Simulation summary

Y5Si3 on Si(001), with segregated Sr / r2SCAN with HSE06 band edges (remark: this method failed its lab check) / Ec − EF at the interface: 0.13 eV / EF − Ev at the interface: 0.98 eV
3C-SiC(110) contacted by Zr3In / r2SCAN with HSE06 band edges (remark: this method failed its lab check) / Ec − EF at the interface: 0.57 eV / EF − Ev at the interface: 1.65 eV
amorphous Sc2Zr2O7 on GaAs / r2SCAN with hybrid band edges, after melting in r2SCAN (remark: this method failed its lab check) / electron barrier height: 1.726 eV / hole barrier height: 2.839 eV
AlAs(110) contacted by CrP2 / r2SCAN with HSE06 band edges (remark: this method failed its lab check) / Ec − EF at the interface: 0.72 eV / EF − Ev at the interface: 1.28 eV